CaSn (space group No. 63), constrained to the CaAg lattice; PBE+D3(BJ); calculated E_gap: 0.00 eV